{"formula": "hexagonal La2Ni3Ga", "sg": "#187", "xc": "HSE06", "computed band gap [eV]": 0.00}
{"formula": "tetragonal BaYSe2F", "sg": "#123", "case": "-2% biaxial strain in the (001) plane", "xc": "r2SCAN", "lowest optical phonon at the zone centre (negative if imaginary) [cm⁻¹]": 45.89, "mean electronic relative permittivity": 5.100, "long-wavelength refractive index (mean over directions)": 2.258, "birefringence (extraordinary less ordinary index)": -0.322}
{"formula": "SbN9", "sg": "R-3", "xc": "G0W0+BSE", "binding energy of the lowest direct exciton [eV]": 1.196, "refractive index at 589 nm with excitons": 2.047}
{"formula": "Tl3In2Cl2Br3", "sg": "Cm", "case": "+2.4% biaxial strain in the (001) plane, other dimensions held", "xc": "PBEsol", "energy relative to the unstrained cell [meV/atom]": 5.647, "mean in-plane stress, positive in tension [GPa]": 1.056}
{"formula": "orthorhombic Cs3H2F", "sg": "#71", "case": "at 1.5 GPa", "xc": "MACE-MPA-0 (machine-learned potential)", "volume [Å³ per atom]": 28.5}
{"formula": "TaTi3CN3", "sg": "P-6m2", "xc": "HSE06", "computed band gap [eV]": 0.00}
{"formula": "hexagonal GaBNAs", "sg": "#187", "xc": "LDA", "lowest optical phonon at the zone centre (negative if imaginary) [cm⁻¹]": -66.41}
{"formula": "hexagonal Hf2Ta2Al3", "sg": "#191", "xc": "HISS", "computed band gap [eV]": 0.00}